VCo4Al5(1 1 0) slab (#123), 7.9 Å thick film / LDA / WF: 4.87 eV
RhNi4Al5(1 1 0) slab (#123), 8.2 Å thick film / r2SCAN+rVV10 / WF: 4.89 eV
ScZrBi (P4/nmm), (100) surface, 10.6 Å film / HSE06 / WF: 3.75 eV
ZrNbO4(0 0 1) slab (#12), 19.2 Å thick film / HSE06 (remark: doubtful: a missing or small moment may come from starting with too little spin, or none) / WF: 2.46 eV
ZrGe3, (001) film, about 10 Å thick, with Sc for the outermost Zr / HSE06 (remark: doubtful: this k-mesh is coarse for a metal) / WF: 4.35 eV
Au2Cu3, (001) film, about 15 Å thick, with Pd for the outermost Au / HSEsol+SOC / WF: 4.58 eV
HPbOI, P substitutional on O (P_O) in a sheet, 16.7% P doping / r2SCAN (remark: doubtful) / WF: 5.04 eV
Ta10W (C2/m), (001) surface, 12.3 Å film / HSE03 / WF: 3.89 eV